First-principles data

## La3Al4Ge2 (P-62m)
r2SCAN results
V/N: 23.1 Å^3/atom

## hcp Ir (P63/mmc), +2.4% (11-20) biaxial strain
optB88-vdW results
electronic density of states near the Fermi level (within about 0.2 eV): 1.335 states/eV per atom
average Fermi velocity: 4.920 10⁵ m/s
total energy per atom referenced to zero strain: 31.00 meV atom⁻¹
average in-plane stress (σ_xx + σ_yy)/2 (tensile > 0): 13.27 GPa